DFT-HSE06 gives rhombohedral Nb8Cu3NiAl12 [R-3m] (remark: doubtful: it includes the strain energy of another functional's geometry) a mixing energy relative to Nb2CuAl3 and Nb2NiAl3 in the R-3m structure of 0.141 meV atom⁻¹.

SOGGA predicts that rhombohedral Nb8CuNi3Al12 [R-3m] (remark: doubtful: it includes the strain energy of another functional's geometry) has a mixing energy relative to Nb2CuAl3 and Nb2NiAl3 in the R-3m structure of 0.714 meV atom⁻¹.

DFT-HSE06 gives monoclinic Nb4CuNiAl6 [P2/m] (remark: doubtful: it includes the strain energy of another functional's geometry) a mixing energy relative to Nb2CuAl3 and Nb2NiAl3 in the R-3m structure of -0.795 meV atom⁻¹.